{"compound": "Sn3Ge3Se3STe2", "space_group": "Cm", "method": "r2SCAN meta-GGA", "remark": "doubtful: it includes the strain energy of another functional's geometry", "Sn₃Ge₃Se₄Te₂–Sn₃Ge₃S₄Te₂ mixing energy (Cm endmembers as reference) [meV per atom]": -2.100}